DFT results

* amorphous Te60Se34Ge6: r2SCAN+rVV10 formation energy 0.054 eV per atom
* amorphous Se65Te28As7: r2SCAN+rVV10 formation energy 0.067 eV per atom
* amorphous Sb15S64.6Te20.4: r2SCAN+D3 (remark: a learned potential made the glass; the network and its density may be an artifact of the potential) formation energy 0.004 eV per atom
* amorphous In9Se91: r2SCAN+rVV10 formation energy -0.049 eV per atom
* amorphous Se69Te24Ge7: r2SCAN+rVV10 formation energy 0.022 eV per atom
* amorphous In19Te81: r2SCAN+rVV10 formation energy -0.098 eV per atom